Computed values

r²SCAN+rVV10 gives tetragonal (P42/nmc) Hf0.5Zr0.5O2 with Si on 3.12% of the cation sites and uncompensated vacancies on 3.12% of the O sites (stress-free, one quasi-random Zr16Hf15SiO62 cell) a Bader charge of Si (average) of 3.30 e, a Bader charge of Hf (average) of 2.73 e, a Bader charge of Zr (average) of 2.55 e and a Bader charge of O (average) of -1.37 e.
r²SCAN+rVV10 predicts that monoclinic (P21/c) Hf0.5Zr0.5O2 with Si on 6.25% of the cation sites (clamped to the polar phase's (111) plane at +1% biaxial strain, in its own lowest orientation, one quasi-random Hf15Zr15Si2O64 cell) (remark: the monoclinic phase is strongly distorted) has a Bader charge of Si (average) of 3.30 e, a Bader charge of Hf (average) of 2.73 e, a Bader charge of Zr (average) of 2.69 e and a Bader charge of O (average) of -1.38 e.
r²SCAN+rVV10 gives HfO2 in the monoclinic P21/c structure, Si content 6.25% of cation sites, uncompensated oxygen-vacancy content 1.56% of oxygen sites (fully relaxed, single Hf30Si2O63 SQS) a Bader charge of Si (average) of 2.62 e, a Bader charge of Hf (average) of 2.72 e and a Bader charge of O (average) of -1.38 e.
r²SCAN+rVV10 predicts that Si-doped t-ZrO2 (P42/nmc, 18.8% Si on cation sites) (fully relaxed, single Zr26Si6O64 SQS) (remark: the tetragonal cell is distorted, and is tetragonal only on average) has a Bader charge of Si (average) of 3.31 e, a Bader charge of Zr (average) of 2.69 e and a Bader charge of O (average) of -1.40 e.
r²SCAN+rVV10 predicts that Si-substituted polar orthorhombic HfO2 (6.25% of cation sites) with plane-by-plane dopant filling of adjacent cation planes normal to the Pca2_1 c axis (unstrained Hf30Si2O64 supercell) has a Bader charge of Si (average) of 3.31 e, a Bader charge of Hf (average) of 2.73 e and a Bader charge of O (average) of -1.38 e.
r²SCAN+rVV10 gives antipolar orthorhombic (Pbca) ZrO2 with Si on 6.25% of the cation sites (clamped to the polar phase's (001) plane at +2% biaxial strain, in its own lowest orientation, one quasi-random Zr30Si2O64 cell) a Bader charge of Si (average) of 3.27 e, a Bader charge of Zr (average) of 2.69 e and a Bader charge of O (average) of -1.36 e.
r²SCAN+rVV10 predicts that ZrO2 in the monoclinic P21/c structure, Si content 3.12% of cation sites, uncompensated oxygen-vacancy content 1.56% of oxygen sites (fully relaxed, single Zr31SiO63 SQS) has a Bader charge of Si (average) of 3.26 e, a Bader charge of Zr (average) of 2.64 e and a Bader charge of O (average) of -1.35 e.
r2SCAN gives a random diamond-cubic Si0.75Ge0.25 alloy an average Bader charge on Si of 0.09 e and an average Bader charge on Ge of -0.28 e.
r²SCAN+rVV10 gives Si-doped antipolar orthorhombic Pbca Hf0.5Zr0.5O2 with 6.25% of the cation sites occupied by Si (fully relaxed, single Hf15Zr15Si2O64 SQS) a Bader charge of Si (average) of 3.27 e, a Bader charge of Hf (average) of 2.73 e, a Bader charge of Zr (average) of 2.69 e and a Bader charge of O (average) of -1.37 e.
r²SCAN+rVV10 predicts that ZrO2 in the monoclinic P21/c structure, Si content 3.12% of cation sites, uncompensated oxygen-vacancy content 3.12% of oxygen sites (fully relaxed, single Zr31SiO62 SQS) has a Bader charge of Si (average) of 1.90 e, a Bader charge of Zr (average) of 2.64 e and a Bader charge of O (average) of -1.35 e.
r²SCAN+rVV10 predicts that m-ZrO2 (P21/c) with 12.5 cat.% Si clustered on adjacent cation sites (unstrained Zr28Si4O64 supercell) (remark: the monoclinic phase is strongly distorted) has a Bader charge of Si (average) of 3.31 e, a Bader charge of Zr (average) of 2.68 e and a Bader charge of O (average) of -1.38 e.
r²SCAN+rVV10 gives polar orthorhombic (space group No. 29) HfO2 with Si on 6.25% of cation sites and uncompensated V_O on 3.12% of the O sublattice (fully relaxed, single Hf30Si2O62 SQS) a Bader charge of Si (average) of 3.31 e, a Bader charge of Hf (average) of 2.65 e and a Bader charge of O (average) of -1.39 e.
r²SCAN+rVV10 predicts that Si-doped t-Hf0.5Zr0.5O2 (P42/nmc, 12.5% Si on cation sites) (fully relaxed, single Hf14Zr14Si4O64 SQS) (remark: the tetragonal cell is distorted, and is tetragonal only on average) has a Bader charge of Si (average) of 3.31 e, a Bader charge of Hf (average) of 2.74 e, a Bader charge of Zr (average) of 2.70 e and a Bader charge of O (average) of -1.40 e.
r²SCAN+rVV10 predicts that polar orthorhombic (Pca21) ZrO2 with Si on 6.25% of the cation sites and uncompensated vacancies on 3.12% of the O sites (stress-free, one quasi-random Zr30Si2O62 cell) has a Bader charge of Si (average) of 2.70 e, a Bader charge of Zr (average) of 2.64 e and a Bader charge of O (average) of -1.36 e.
r²SCAN+rVV10 predicts that monoclinic P21/c Hf0.5Zr0.5O2 doped with 3.12% Si on the cation sites (fully relaxed, single Zr16Hf15SiO64 SQS) has a Bader charge of Si (average) of 3.28 e, a Bader charge of Hf (average) of 2.72 e, a Bader charge of Zr (average) of 2.68 e and a Bader charge of O (average) of -1.36 e.